Simulation summary

[LAK] Ti2ZrAl4O12 [R-3], +3% uniaxial strain along [11-20]: CBM effective mass = 2.76 m0